{"compound": "K2CdCl2Br2", "space_group": "I4/mmm", "system": "on the lattice of Rb2CdCl2Br2", "method": "r2SCAN", "lowest ω_opt(Γ) (< 0 if imaginary) [1/cm]": 36.34, "one-third of the trace of the high-frequency dielectric tensor": 2.749, "isotropically averaged refractive index n(λ → ∞)": 1.658, "birefringence (n_e − n_o)": 0.009}
{"compound": "Sc2MgSe4", "space_group": "R3m", "method": "r2SCAN", "lowest ω_opt(Γ) (< 0 if imaginary) [1/cm]": 47.37, "one-third of the trace of the high-frequency dielectric tensor": 6.509, "isotropically averaged refractive index n(λ → ∞)": 2.551}
{"compound": "orthorhombic NbVS5", "space_group": "Pnma", "method": "HISS", "remark": "doubtful", "calculated E_gap [eV]": 0.34}
{"compound": "Ag2InBSe4", "space_group": "I-4", "method": "PBEsol", "orientationally averaged effective hole mass (harmonic average) [m_0]": 0.611, "VRH shear modulus G [GPa]": 16.09, "Hill-averaged Young's modulus [GPa]": 44.63, "elastic constant C11 [GPa]": 85.13, "elastic constant C12 [GPa]": 57.21}
{"compound": "Zn3SiGe2P6", "space_group": "C2", "method": "PBEsol", "average volume per atom [Å³ per atom]": 19.3}
{"compound": "monoclinic RbCN", "space_group": "Cc", "method": "PBEsol", "speed of sound (shear waves, polycrystal) [km s⁻¹]": 0.951, "θ_D from the mean sound velocity [K]": 108.1}
{"compound": "tetragonal PdPt5Fe2", "space_group": "I4/mmm", "method": "BLYP", "remark": "not the ground state", "calculated E_gap [eV]": 0.00}
{"compound": "tetragonal Ru2InSn", "space_group": "P4/mmm", "method": "PET-OMAD-S (machine-learned potential)", "VRH shear modulus G [GPa]": 83.18, "Hill-averaged Young's modulus [GPa]": 215.5, "elastic constant C11 [GPa]": 288.8, "elastic constant C12 [GPa]": 114.7, "elastic constant C13 [GPa]": 121.7, "elastic constant C33 [GPa]": 283.8}
{"compound": "rhombohedral MoPd4", "space_group": "R-3m", "method": "r2SCAN", "lattice parameter a [Å]": 2.764, "lattice parameter c [Å]": 33.96, "D_calc [g/cm3]": 11.57, "mean nearest-neighbor separation [Å]": 2.740, "d_min(Mo–first shell) [Å]": 2.724, "maximum first-shell Mo–neighbour separation r_max [Å]": 2.764}
{"compound": "monoclinic Sr5MgS6", "space_group": "C2/m", "method": "PET-OMat-S (machine-learned potential)", "lowest ω_opt(Γ) (< 0 if imaginary) [1/cm]": 80.17}
{"compound": "trigonal YScGaN3", "space_group": "P3m1", "system": "+1% uniaxial deformation along [1-100]", "method": "PBEsol", "total energy per atom referenced to zero strain [meV per atom]": 0.623, "uniaxial tensile stress (negative in compression) [GPa]": 1.738}
{"compound": "LaFe2Al", "space_group": "R-3m", "method": "HSE12s", "remark": "doubtful: the cell isn't fully relaxed", "net spin moment [μ_B/atom]": 1.46}
{"compound": "monoclinic Fe5Ge", "space_group": "C2/m", "method": "HSE06", "remark": "doubtful", "average volume per atom [Å³ per atom]": 12.6}
{"compound": "rhombohedral AuInS2", "space_group": "R-3m", "method": "PET-MAD-S 1.6+D3(BJ) (machine-learned potential)", "formation energy from the elements [eV per atom]": -0.58}
{"compound": "tetragonal LaCo2Ga2", "space_group": "I4/mmm", "method": "PBEsol", "elastic constant C33 [GPa]": 135.9, "elastic constant C44 [GPa]": 42.87, "ν_H": 0.325, "v_L (polycrystal) [km s⁻¹]": 4.551, "speed of sound (shear waves, polycrystal) [km s⁻¹]": 2.317, "θ_D from the mean sound velocity [K]": 302.3}
{"compound": "orthorhombic ZrTiVN3", "space_group": "Imm2", "method": "r2SCAN", "formation energy from the elements [eV per atom]": -1.62}